{"formula": "NaSbV4O12", "sg": "P-1", "xc": "PBEsol", "conduction-band effective mass [m0]": 3.63}
{"formula": "Na3SbO4", "sg": "I-43m", "xc": "PBEsol", "conduction-band effective mass [m0]": 0.37}
{"formula": "C4Br4S3", "sg": "P-1", "xc": "r2SCAN+D3(BJ)", "conduction-band effective mass [m0]": 1.50}
{"formula": "tetragonal MgHg2Be2Te5", "sg": "I-4m2", "xc": "PBEsol", "conduction-band effective mass [m0]": 0.09}
{"formula": "rhombohedral CdCO3", "sg": "R-3c", "case": "constrained to the ZnCO3 lattice", "xc": "vdW-DF2", "conduction-band effective mass [m0]": 0.65}
{"formula": "monoclinic BiAs7S12", "sg": "Pm", "case": "constrained to the BiAs7Se12 lattice", "xc": "rVV10", "conduction-band effective mass [m0]": 0.37}
{"formula": "tetragonal Cs2PbF2Cl4", "sg": "I4/mmm", "xc": "HSE06", "conduction-band effective mass [m0]": 0.76}
{"formula": "hexagonal SnHBr3", "sg": "P63", "xc": "GLLB-SC", "conduction-band effective mass [m0]": 1.30}
{"formula": "Ni2SiO4 spinel", "case": "-1.5% uniaxial deformation along [111], cell otherwise fixed", "xc": "mBJ", "conduction-band effective mass [m0]": 2.07}
{"formula": "CdTlN3O6", "sg": "R3", "xc": "SCAN", "conduction-band effective mass [m0]": 2.27}
{"formula": "Fr3HBr2", "sg": "P-3m1", "xc": "PBEsol", "conduction-band effective mass [m0]": 0.40}
{"formula": "LaBi2O4Cl", "sg": "P4/mmm", "case": "+1% biaxial strain in the (001) plane, other dimensions held", "xc": "r2SCAN", "conduction-band effective mass [m0]": 0.31}
{"formula": "triclinic C18H4F4N4S4", "sg": "P-1", "xc": "r2SCAN+D3(BJ)", "remark": "doubtful", "conduction-band effective mass [m0]": 2.32}
{"formula": "BeZn2Se2Te", "sg": "P3m1", "xc": "HSE06", "conduction-band effective mass [m0]": 0.16}
{"formula": "triclinic C9H5N", "sg": "P-1", "case": "external pressure of 1 GPa", "xc": "HSE06+D3(BJ)", "remark": "doubtful", "conduction-band effective mass [m0]": 2.20}
{"formula": "rhombohedral Sr3NiO4", "sg": "R-3c", "xc": "PBEsol", "conduction-band effective mass [m0]": 2.82}
{"formula": "hexagonal CsHgNO3Cl2", "sg": "P63/mmc", "xc": "SG4", "remark": "doubtful: it relaxed to a cell whose proportions differ from the given one's by over 8%", "conduction-band effective mass [m0]": 1.02}
{"formula": "triclinic PdO2F2", "sg": "P-1", "case": "(100)-plane biaxial strain: +1.6%", "xc": "LDA", "conduction-band effective mass [m0]": 1.89}
{"formula": "rhombohedral ordered Mg0.8Zn0.2S", "sg": "R3m", "case": "uniaxial [11-20] strain of +0.75%", "xc": "PBEsol", "conduction-band effective mass [m0]": 0.23}
{"formula": "triclinic C8H5BrN2O6", "sg": "P-1", "xc": "r2SCAN+D3(BJ)", "remark": "doubtful", "conduction-band effective mass [m0]": 8.05}
{"formula": "tetragonal Na4SeO5", "sg": "I4", "xc": "PBEsol", "conduction-band effective mass [m0]": 0.52}
{"formula": "orthorhombic NaCuIn2Se4", "sg": "Aem2", "xc": "r2SCAN", "remark": "doubtful: the gap is so narrow that the bands may be inverted", "conduction-band effective mass [m0]": 0.10}
{"formula": "monoclinic ordered Cd0.6Zn0.4Se0.6Te0.4", "sg": "Cm", "xc": "GLLB-SC", "conduction-band effective mass [m0]": 0.09}
{"formula": "Pb3ZrTiSnO9", "sg": "Cm", "case": "-0.5% biaxial strain in the (010) plane", "xc": "AM05", "conduction-band effective mass [m0]": 0.35}